First-principles data

tetragonal Mn3 Pd4 Zn1 (I4/mmm); r2SCAN+rVV10; density of electronic states g(E) within roughly 0.4 eV on either side of the Fermi level: 0.290 states/eV per atom; largest local magnetic moment (spin contribution): 4.240 μB